Calculated properties

compound; symmetry; system; functional; remark; result
4H-SiC(0001) with one OH on every top-layer Si atom; -; ordered monolayer of the aminosilane C6H17NSi (O-H* + R-SiMe2(NMe2) → O-SiMe2R* + HNMe2, R = ethyl); rev-vdW-DF2; "this kind of calculation missed its lab check; on the hexagonally stacked one of this polytype's two terraces"; surface coverage that minimizes the energy per molecule (out of 2.04, 2.44 and 3.05) 2.04 molecules/nm²
diamond (C); -; selenium substitutional, net spin 0 μB at charge 0 and 1 μB at charge -1, in a metastable form at charge 0; HISS; -; "ΔQ (0/-1) 0.82 amu^½ Å; largest single-atom relaxation between charge states 0 and -1 0.11 Å"
isolated Re atom on substrate-free 1H-MoSe₂ single layer with a through-thickness Se divacancy, one Se atom missing from each face at the same lateral site; -; where it lands; r2SCAN+rVV10; this method missed its lab check; atom–sheet distance, measured from the sheet's mid-plane 1.35 Å
short-circuited V/o-HfO₂/V heterostructure (polar Pca2_1 phase, all layers (111)-oriented); -; 6 cation planes thick, bcc V strained to fit the film, abrupt single-domain model, polarization counted from cubic fluorite; RPBE on r2SCAN+rVV10 geometries; "not checked against measurements; an electrode reconstructed"; out-of-plane electric field Ez inside the film (negative if antiparallel to P) 1.1 MV/cm
Si₃Ge (P-4m2) with a substitutional Mn concentration of 7.5×10²⁰/cm³ (6.25% of Ge lattice sites); -; ordered alloy, periodic array of neutral dopants, at the undoped r2SCAN lattice, no spin-orbit coupling; TASK on r2SCAN geometries; "not checked against measurements; its carriers are neither clearly free nor bound; the valence band edge is ill-defined"; "shift of the lowest majority-spin VBM-derived level upon doping -0.517 eV; majority-spin spectral weight of the lowest VBM sublevel 41 %; energy of the second-lowest majority-spin VBM-derived level relative to the undoped VBM 0.609 eV; VBM spectral weight in the second lowest of its split levels (majority spin) 56 %"
amorphous In-Ga-Zn-O (In:Ga:Zn = 2:1:3); -; "O atom (bonded to 2 In and 2 Zn; 3.63 Å from the defect) at an O vacancy holding two H (charge +2; as one H on metal and a hydroxyl; the missing O was bonded to 3 In and 1 Zn; nearest metals In at 2.0 Å, Zn at 2.3 Å, In at 2.4 Å, In at 2.8 Å and Zn at 2.8 Å)"; r2SCAN; "not checked against measurements; a learned potential made the glass; without the cell's charged background, about 0.2 eV higher per unit of positive charge; with the core hole its sign may differ"; "O 1s XPS binding energy shift (initial-state approximation) referenced to the mean of all O sites in the defect-free film -0.06 eV; change in the atom's initial-state O 1s binding energy on introducing the defect -0.03 eV"
added Ni atom in a-Al₃O₃N; -; Fermi level at mid-gap; DD-PBE0 on r2SCAN geometries; "not checked against measurements; a learned potential made the glass"; energetically favoured charge state 1 e
excess oxygen atom in a-W₄N; -; mean over cells, most stable site half filled in equilibrium with ideal triplet O2 gas; r2SCAN; "not checked against measurements; a site's energy may be too low, if the glass itself settled; a most stable site has a host atom moved to another place, and a lower one may have been missed; the glass itself settled at a site, which makes this unsure; a cell of the glass isn't fully settled; the search's rougher settings may have chosen the wrong site or path; a learned potential made the glass"; "log₁₀(P_gas/1 bar) at T = 25 °C -87.6; log₁₀(P_gas/1 bar) at T = 100 °C -68.0; log₁₀(P_gas/1 bar) at T = 400 °C -33.4"
CuInP2S6-type monolayer of CuBiP2Se6 in its polar form; -; the polar form is taken with its dipole pointing up, in an applied vertical field D/ε0, positive upward, atoms held fixed; HSE06 on r2SCAN+rVV10 geometries; not checked against measurements; "calculated bandgap at an external field of -2 V/nm 2.227 eV; calculated bandgap at an external field of 0 V/nm 2.241 eV; calculated bandgap at an external field of 2 V/nm 2.254 eV"
2H-AlN; -; germanium-germanium pair (Ge_Al–Ge_Al), charge -1, spin 1/2, about Cs symmetry, nucleus: Al with 4 N at 1.85 to 1.89 Å, 5.0 Å from the atom with the most spin; PBEsol on HSE06 geometries; "this charge is never the stable one; the isotropic part lacks core polarization"; "isotropic hyperfine parameter a for ²⁷Al 15.1 MHz; ²⁷Al dipolar hyperfine coupling b (A∥ = a_iso + 2b) 0.61 MHz"
e + GaCl₂(NiPr₂) → Cl + GaCl(NiPr₂)+ + 2e (dissociative ionization, gas phase); -; -; B2GP-PLYP-D3(BJ)//ωB97X-D3(BJ); not checked against measurements; thermodynamic threshold (T = 0 K) 10.81 eV
C-type Y₂O₃; -; migration of the C_O–V_O pair, path: the lowest for long-range travel, charge -2; r2SCAN; "a rival form or path lies close; a doubtful electronic state; not checked against measurements"; "migration volume (positive if pressure raises the barrier) 5.4 Å³; lowest slope of migration energy vs. tensile biaxial strain in the (001) plane among hop orientations -137 meV/%; biaxial strain sensitivity of the activation energy for migration, (001) plane, tension positive, signed maximum over orientations 33 meV/%; (∂Em/∂ε)_min over orientations, uniaxial stress along [110], tension positive -106 meV/%; max. dE_m/dε over orientations (uniaxial stress ∥ [110], tensile ε > 0) 56 meV/%"
the reaction MoO2F2* → MoO2F* + F* on Mo(110) precovered with 10.7 CO per nm²; -; 1.12 nm² cell; harmonic transition-state theory on optB88-vdW//rev-vdW-DF2; "the same calculation in rev-vdW-DF2 missed its lab check on clean surfaces' barriers; the barrier may be too high, as the path starts above the reactants' lowest state; the layer rearranges into a higher form than its reference, and a lower one may exist; any barrier to entering the layer is left out; may be too fast, as any rise to the separated fragments isn't counted"; log10(sr) at 300 °C, with sr the reactive sticking coefficient without blocking by the layer -0.1
aqueous Si(GeH₃)(OH)₂-GeH₃ + F⁻ reaction (Si–Ge cleavage, SiGe cluster model); -; no further explicit waters, etchant at 1 mol/L, associative path; PBE0-D3(BJ)/SMD//B3LYP-D4; "this method missed its lab check; in ωB97M-V/SMD it lies below a neighboring minimum, so is no barrier from that side; with so few waters the separated reactants lie too high, so the etchant seems too reactive"; Gibbs free energy of TS2 (Si–Ge bond cleavage) relative to the separated reactants at 25 °C -53.9 kJ/mol
α-Al2O3; R-3c; Cl on O's site next to Y on Al's site, charge 0, spin 1/2, about C1 symmetry, nucleus: Cl with 3 Al at 2.12 to 2.24 Å and 1 Y at 2.44 Å, part of the defect, 2.44 Å from the atom with the most spin; HSE06; this charge is never the stable one; "CQ(³⁵Cl) 17.8 MHz; η_EFG 0.75; N↑ − N↓ in the atom's Voronoi cell 0.089 electrons; l = 0 projected spin population in the atom's PAW sphere 0.001 electrons; site-projected net spin of p character (PAW sphere) -0.010 electrons; d-orbital spin population in the atom's PAW sphere 0.045 electrons"
amorphous In-Ga-Zn-O (In:Ga:Zn = 2:3:1); -; In atom (bonded to 6 O at 2.07 to 2.36 Å) (the lower in coupling of 2 such), defect-free, quenched sample 6; r2SCAN with semicore states; "such values missed their lab check, which had only other elements; a learned potential made the glass"; C_Q(¹¹⁵In) -244 MHz